Task: estimate the MACE-MPA-0 (machine-learned potential) result for orthorhombic Al3 As5 Ga3 N1 (space group #25) (under biaxial strain of -0.8% in the (001) plane).
Answer: volume 21.2 Å³/atom